DFT results

r2SCAN meta-GGA run on AlIn2Si3C3N3 (P31m) finished: isotropic aggregate VP = 8.464 km s⁻¹, speed of sound (shear waves, polycrystal) = 4.974 km s⁻¹, Debye temperature from elastic constants = 720.6 K
DFT (PBEsol) run on Ga4Al2AsSb5 (C2) finished: isotropic aggregate VP = 4.381 km s⁻¹, speed of sound (shear waves, polycrystal) = 2.507 km s⁻¹, Debye temperature from elastic constants = 274.3 K
HSE06 hybrid DFT run on W2Mo4AlGa (Pmmm) finished: isotropic aggregate VP = 6.184 km s⁻¹, speed of sound (shear waves, polycrystal) = 3.469 km s⁻¹, Debye temperature from elastic constants = 465.9 K
DFT (PBEsol) run on Ta5VCr2 (I4/mmm) finished: isotropic aggregate VP = 4.404 km s⁻¹, speed of sound (shear waves, polycrystal) = 1.777 km s⁻¹, Debye temperature from elastic constants = 240.4 K